Simulation summary

MACE-MPA-0 (machine-learned potential) predicts that PbSrTi2O6 (space group P4mm) has a lowest zone-center optical phonon frequency (negative if imaginary) of -78.42 cm^-1.
PET-OMAD-S (machine-learned potential) gives ordered In0.6Al0.4P0.8Sb0.2 (space group P1, No. 1) (lattice parameters set to In3Al2As4Sb values) a lowest zone-center optical phonon frequency (negative if imaginary) of 57.79 cm^-1.
DFT-PBEsol predicts that NdFeNi4 (space group P-6m2, No. 187) (under 4 GPa) has a maximum site-projected spin moment of 2.794 μ_B.
DFT-r2SCAN gives HfTi5Si6 (space group Pmmm, No. 47) (under 10 GPa) an a of 3.628 Å, a b-axis length of 4.075 Å, a length of lattice vector c of 11.32 Å, a D_calc of 5.816 g/cm^3, a mean nearest-neighbour (NN) spacing of 2.602 Å and a shortest Ti–neighbor distance in the first coordination shell of 2.577 Å.